Calculated properties

Crystal  Space group  System  Theory  Remark  Ta–Ta distance for the most elongated neighbor pair under 20% average linear strain [Å]  Ta–Ta distance for the most elongated neighbor pair under 22% average linear strain [Å]
Ta  No. 229  hydrostatic tensile loading  r2SCAN  past the first instability in r2SCAN  3.432  3.490